HSE06 run on Y₄Ge₇ (P2₁), neutral germanium-site vacancy (V_Ge) (site 1 of 4), 44-atom cell finished: theoretical electronic gap between occupied and empty levels = 0.000 eV
r2SCAN+D3(BJ) run on Sb₂Se (P-3m1), germanium substituting for antimony (Ge_Sb) (site 3 of 3), 1 in 24 finished: theoretical electronic gap between occupied and empty levels = 0.000 eV